At the DFT-r2SCAN level, TaNb2V2N5 in P3m1 (remark: doubtful: the average over energy may be far from the value at the Fermi level itself, and can even change the other way) shows an average DOS within approximately ±0.4 eV of the Fermi level of 0.126 states/eV per atom.
At the DFT-PBEsol level, InAl5 in P2/m shows an average DOS within approximately ±0.4 eV of the Fermi level of 0.383 states/eV per atom.